Computed values

SrMg5In2 (space group Immm) by r2SCAN meta-GGA => d_NN(Mg–In) 2.87 Å, d_NN(Sr–In) 3.46 Å
Rh3Zn2Sb (space group P-3m1) by r2SCAN meta-GGA => calculated E_gap 0.00 eV
SnTe3 (space group Cmcm) by r2SCAN+rVV10 => imaginary dielectric function ε_2 (interband only) at 3 eV 11, imaginary dielectric function ε_2 (interband only) at 5 eV 2.8
Ba2Ag4Sn3Sb (space group P-4m2) by r2SCAN meta-GGA => absolute value of the nuclear quadrupole coupling constant of antimony 244 MHz, highest zero-field quadrupole resonance frequency of the Sb nuclei 73.2 MHz